DFT results

BAl4As4Sb in Imm2 / GW (G₀W₀@r2SCAN) / calculated smallest direct gap: 1.277 eV
ordered Mg0.125Zn0.875S0.875Se0.125 in P3m1 / hybrid DFT (HSE06) / calculated smallest direct gap: 2.946 eV
ScAl3N4 in Amm2, at 8 GPa / DD-PBE0 / calculated smallest direct gap: 4.683 eV
ordered Ba2PI0.5Br0.5 in P2/m / DD-r2SCANH / calculated smallest direct gap: 2.492 eV